With transition-state theory on rev-vdW-DF2//r2SCAN+rVV10, we obtain for the etch step (*Ge)(*GeH)(*Si)Si(OH) + HF(g) + HF(g) → (*Ge)(*GeH)SiF(OH) + *SiH + HF(g) (HF breaking the Si-Si back bond, with a second HF as the proton's relay) on Si$_{0.5}$Ge$_{0.5}$(100) surface with OH on the Si atom and H on the Ge atom of every dimer, on alternating sides of the dimer row (silicon atom with starting bonds of 1.66 Å to oxygen, 2.36 Å to silicon and 2.40 and 2.47 Å to germanium, losing the 2.36 Å bond, 1.22 nm² simulation cell) (remark: r2SCAN+rVV10 missed its lab check on barriers; one random arrangement of the alloy) a log10 of the rate constant in s⁻¹ for reaction from the adsorbed state at 25 °C of -8.9, a log10 of the rate constant in s⁻¹ for reaction from the adsorbed state at 250 °C of 0.4 and a log10 of the rate constant in s⁻¹ for reaction from the adsorbed state at 600 °C of 5.4.
With transition-state theory on r2SCAN+rVV10, we obtain for the etch step (*Si)(*SiH)2SiH + HF(g) + H2O(g) → (*Si)(*SiH)2SiF + H2(g) + H2O(g) (HF replacing H, with H2O as the proton's relay) on Si(110), with one H on each top Si atom (1.25 nm² cell) (remark: this method missed its lab check on barriers) a log10 of the rate constant in s⁻¹ for reaction from the adsorbed state at 25 °C of -8.6, a log10 of the rate constant in s⁻¹ for reaction from the adsorbed state at 250 °C of -0.7 and a log10 of the rate constant in s⁻¹ for reaction from the adsorbed state at 600 °C of 3.4.
With transition-state theory on HSE06-D3(BJ)//r2SCAN+rVV10, we obtain for the etch step (*O)SiF3 + HF(g) + HF(g) → *OH + HF(g) + SiF4(g) (HF breaking the last Si-O back bond, with a second HF as the proton's relay; once the site has reacted with 2 HF) on amorphous SiO$_{2}$ slab with an areal density of 4.1 OH per nm² (Si site with initial d(Si–F) = 1.57, 1.57, 1.57 Å and d(Si–O) = 1.59 Å, 1.45 nm² supercell) (remark: r2SCAN+rVV10 missed its lab check on barriers; a higher saddle may lie on the way; a lower path may exist; one patch of a glass that a learned potential made; one site of one small amorphous model; the surface is metastable, as it has a lower form) a log10 of the rate constant (s⁻¹) from the adsorbed state at 25 °C of -11.7, a log10 of the rate constant (s⁻¹) from the adsorbed state at 250 °C of -1.8 and a log10 of the rate constant (s⁻¹) from the adsorbed state at 600 °C of 3.5.